Simulation summary

Substitutional Sn on the Ga site (Sn(Ga)) in tetragonal Na3GaI4 (space group #139) (1/4 substitution) was studied in LDA (remark: doubtful), where its computed largest energy gap near the Fermi level equals 1.685 eV.
A neutral As vacancy (site 3 of 3) in Al4PAs3 (space group Pm) (32-atom cell) was studied in PBEsol, where its net spin magnetic moment per cell equals 0.999 μB and its max. atomic spin moment m_s equals 0.060 μB.
Within HISS, the (001) surface of SrN (space group C2/m) (6.6 Å film) (remark: doubtful) is found to have a computed E_g^dir of 0.490 eV.
The (110) face of tetragonal WIr2Ga (space group #123) (6.0 Å thin film) was studied in r2SCAN+SOC (remark: doubtful: it includes the strain energy of another functional's geometry), where its surface energy γ equals 2.7 J/m².